First-principles data

hexagonal BaZnOTe in P63mc
functional: DFT (r2SCAN)
effective mass of electrons: 0.21 m_0

rhombohedral ordered Mg0.75Hg0.25Se0.5Te0.5 in R3m
functional: DFT (PBEsol)
effective mass of electrons: 0.08 m_0